Crystal  Symmetry  Functional  Energy of formation [eV/atom]
SrLaAu₂P₂  No. 164  RPA@r2SCAN  -0.97
HfAl2  Cmmm  DFT-HSE06  -0.48
ordered CaS₀.₂₅Se₀.₇₅  No. 47  DFT-PBEsol  -2.09
AlGa₄N₃O₃  No. 25  DFT-r2SCAN  -1.39